Simulation summary

[PBEsol] Sr2ThLi2Se5 (C2/m, monoclinic): direction-averaged hole mass mh (harmonic mean) = 0.539 m₀, Hill shear modulus = 23.84 GPa, isotropic Young's modulus in the Voigt–Reuss–Hill (VRH) scheme = 60.57 GPa, Poisson's ratio (Voigt–Reuss–Hill average) = 0.270, polycrystalline longitudinal elastic wave velocity vl = 3.767 km s⁻¹
[optB88-vdW] Na4BaP2 (R-3m): direction-averaged hole mass mh (harmonic mean) = 0.758 m₀
[r2SCAN] CdTiSO6 (P312) (remark: doubtful): direction-averaged hole mass mh (harmonic mean) = 2.584 m₀
[r2SCAN] ordered Ga0.2Al0.8P (I-4, tetragonal): direction-averaged hole mass mh (harmonic mean) = 0.337 m₀
[r2SCAN] SrSc2TiO6 (P-3m1, trigonal) (remark: doubtful): direction-averaged hole mass mh (harmonic mean) = 1.614 m₀
[PBEsol] CsRbK2ZnSb2 (R3m): direction-averaged hole mass mh (harmonic mean) = 1.284 m₀, Hill shear modulus = 3.98 GPa, isotropic Young's modulus in the Voigt–Reuss–Hill (VRH) scheme = 10.79 GPa, C11 = 20.52 GPa, C12 = 7.39 GPa
[r2SCAN] Cd5ZnSe4Te2 (Cm): direction-averaged hole mass mh (harmonic mean) = 0.273 m₀
[PBEsol] KNaLiAlH6 (F-43m): direction-averaged hole mass mh (harmonic mean) = 0.573 m₀, Hill shear modulus = 29.11 GPa, isotropic Young's modulus in the Voigt–Reuss–Hill (VRH) scheme = 67.93 GPa, highest phonon frequency at q = 0 for the cell used in the calculation = 1547 cm-1, Poisson's ratio (Voigt–Reuss–Hill average) = 0.167, polycrystalline longitudinal elastic wave velocity vl = 6.740 km s⁻¹
[MGGAC] MgAl2GeN4 (I-42m, tetragonal) (remark: doubtful): direction-averaged hole mass mh (harmonic mean) = 0.771 m₀
[r2SCAN-L] Ca3At2I4 (P-1, triclinic): direction-averaged hole mass mh (harmonic mean) = 0.888 m₀
[HLE17] MgNb2O6 (magnesium niobate) (C2/m, monoclinic): direction-averaged hole mass mh (harmonic mean) = 2.693 m₀
[BEEF-vdW] Cs2OsO2Br4 (C2/m, monoclinic): direction-averaged hole mass mh (harmonic mean) = 3.206 m₀
[r2SCAN] KAlC2O6 (R-3) (remark: doubtful): direction-averaged hole mass mh (harmonic mean) = 4.117 m₀
[TASK] LiZnP (lithium zinc phosphide) (P4/nmm, tetragonal): direction-averaged hole mass mh (harmonic mean) = 0.373 m₀
[PBEsol] Li2Ba2ZrSeS4 (C2/m, monoclinic): direction-averaged hole mass mh (harmonic mean) = 0.906 m₀, Hill shear modulus = 25.19 GPa, isotropic Young's modulus in the Voigt–Reuss–Hill (VRH) scheme = 63.36 GPa, highest phonon frequency at q = 0 for the cell used in the calculation = 418.9 cm-1, Li2Ba2ZrS5–Li2Ba2ZrSe5 mixing energy (C2/m endmembers as reference) = 5.563 meV/atom, Poisson's ratio (Voigt–Reuss–Hill average) = 0.257
[r2SCAN+D3(BJ)-ATM] Al5N2As3 (I-4m2, tetragonal): direction-averaged hole mass mh (harmonic mean) = 0.422 m₀
[HSE06] Sn2Pb3GeTe6 (P1, triclinic) (remark: doubtful): direction-averaged hole mass mh (harmonic mean) = 0.167 m₀
[MVS] SnTiO3 (P21/m, monoclinic) (remark: doubtful): direction-averaged hole mass mh (harmonic mean) = 1.119 m₀
[TASK] HgGaAlTeS2Se (P1, triclinic) (remark: doubtful): direction-averaged hole mass mh (harmonic mean) = 0.484 m₀
[AM05] NaSnAlF6 (P1, triclinic) (remark: doubtful): direction-averaged hole mass mh (harmonic mean) = 2.342 m₀
[PBEsol] SrSnTe2 (R-3m, rhombohedral): direction-averaged hole mass mh (harmonic mean) = 0.304 m₀, Hill shear modulus = 22.81 GPa, isotropic Young's modulus in the Voigt–Reuss–Hill (VRH) scheme = 57.62 GPa, C11 = 67.80 GPa, C12 = 18.81 GPa
[LDA] Mg2CdZnTe4 (I-4): direction-averaged hole mass mh (harmonic mean) = 0.263 m₀
[vdW-DF3-opt1] K2InH5 (P4/mmm, tetragonal): direction-averaged hole mass mh (harmonic mean) = 0.669 m₀, Hill shear modulus = 11.07 GPa, isotropic Young's modulus in the Voigt–Reuss–Hill (VRH) scheme = 27.72 GPa, C11 = 36.02 GPa, C12 = 1.09 GPa
[WC] CsLuSTe (R3m, rhombohedral): direction-averaged hole mass mh (harmonic mean) = 0.337 m₀